First-principles data

At the r²SCAN level, a P-for-Al substitution in sapphire (aluminum(III) oxide) (charge +2) shows a distance between P and its 3 nearest O neighbours of 1.68 Å, a k_stretch(P–O) for the 3 nearest O atoms of 8.2 eV/Å², a P–O distance (4th to 6th nearest O atoms) of 1.81 Å and a P–O stretching force constant for the 4th to 6th nearest O atoms of 0.3 eV/Å².